With r2SCAN+U, we obtain for Br8 Cu2 K1 U1 in P-1 a spontaneous magnetization of 0.028 T and an electron spin polarisation at ε$_{F}$ of 100 %.